Task: estimate the PBEsol result for TiNbCo6 (space group #225).
Answer: atomic volume 11 Å3/atom

Q: What does BEEF-vdW give for CaZrWO6 (space group #149) (remark: without LO-TO splitting)?
A: The highest optical phonon frequency at Γ is 748 cm^-1.

Task: estimate the PBEsol result for BaZnCd6 (space group #123) (remark: without LO-TO splitting).
Answer: highest optical phonon frequency at Γ 160 cm^-1

Task: estimate the PBEsol result for Hf2Ga3 (space group #63) (ε_[010] = -0.75%, uniaxial).
Answer: first-shell Hf bond distance (max.) 3.079 Å and mean strain normal to the load axis 0.241 %

Q: What does PBEsol+D3(BJ) give for C4H5Cl3O3 (space group #2) (at 6 GPa) (remark: doubtful)?
A: The me* is 2.72 m_0.

Q: What does SCAN give for FrKGaAgCl6 (space group #216)?
A: The me* is 0.29 m_0.

Q: What does HSE06+D3 give for CO2 phase I (at 1 GPa)?
A: The me* is 0.70 m_0.

Task: estimate the TASK result for C9H8ClNO3 (space group #2) (at 3 GPa) (remark: doubtful).
Answer: direction-averaged hole mass mh (harmonic mean) 3.597 m_0

Q: What does WC give for MnFeGe2 (space group P4/mmm)?
A: The net spin moment is 0.1 Bohr magnetons per atom.

Q: What does PET-OMat-S (machine-learned potential) give for Ta3Hf3GeSi2 (space group #189)?
A: The VRH shear modulus G is 78.18 GPa, the isotropic Young's modulus in the Voigt–Reuss–Hill (VRH) scheme is 202.9 GPa, the elastic modulus C11 is 273.4 GPa, the elastic modulus C12 is 111.5 GPa, the elastic modulus C13 is 123.9 GPa and the elastic modulus C33 is 241.7 GPa.

Task: estimate the PET-OMat-S (machine-learned potential) result for NaYCo4O8 (space group F-43m) (-1% biaxial strain in the (001) plane).
Answer: strain-induced change in total energy 0.415 meV per atom and mean in-plane stress (negative in compression) -0.747 GPa

Q: What does PBEsol give for PbTaNbV2O11 (space group #160) ((0001) biaxial strain, ε = +2%)?
A: The calculated Eg (direct) is 2.417 eV.

Task: estimate the HSE06 result for Y5CoHg4 (space group #123) (remark: doubtful: it includes the strain energy of another functional's geometry).
Answer: heat of formation -0.6 eV per atom

Task: estimate the PBEsol+DMFT result for La4RhLi3 (space group #25).
Answer: max. long-lived d moment (PM state) 0.023 μ_B, maximum instantaneous local moment of a d shell 1.189 μ_B and effective mass enhancement 1.006

Q: What does r2SCAN give for Ti2Co4CuRh (space group #123) (remark: doubtful)?
A: The net spin moment is 0.5 Bohr magnetons per atom.

Task: estimate the r2SCAN result for SrTa4O11 (space group #182) (ε_[1-100] = +2%, uniaxial).
Answer: me* 2.32 m_0

Q: What does HSE06+D3(BJ) give for Se (space group #58)?
A: The calculated bandgap energy is 1.8 eV.
When Se (P3121) is measured, the band gap is 1.74 eV.

Task: estimate the HSE06 result for ordered Mg0.4Zn0.6S0.4Se0.6 (space group #44).
Answer: calculated Eg (direct) 2.983 eV

Task: estimate the r2SCAN result for GdCuO3 (space group #167).
Answer: net spin moment 1.4 Bohr magnetons per atom

Task: estimate the HSE06 result for LiAg2TaSe4 (space group #82) (ε_[100] = -3%, uniaxial).
Answer: calculated bandgap energy 2.0 eV

Task: estimate the r2SCAN result for CaC2-III (space group #12) (remark: doubtful: it includes the strain energy of another functional's geometry).
Answer: relative energy vs. the I4/mmm polymorph -3.50 meV per atom

Q: What does MACE-MPA-0 (machine-learned potential) give for TiNbCo4 (space group F-43m)?
A: The polycrystalline longitudinal elastic wave velocity vl is 5.960 km/s, the shear sound speed (polycrystalline) is 2.854 km/s and the θD from elastic constants is 409.9 K.

Q: What does PBEsol give for HfTaCr2C4 (space group #166)?
A: The density is 10.63 g/cm^3, the mean nearest-neighbour distance is 2.124 Å, the cell parameter a is 3.089 Å, the unit cell dimension c is 29.00 Å and the ⟨d⟩ from the Hf site to its 6 NNs is 2.247 Å.

Q: What does r2SCAN give for InGaZnO4 (space group #160) ((11-20) biaxial strain, ε = +3%)?
A: The strain-induced change in total energy is 16.62 meV per atom and the mean in-plane stress (negative in compression) is 7.793 GPa.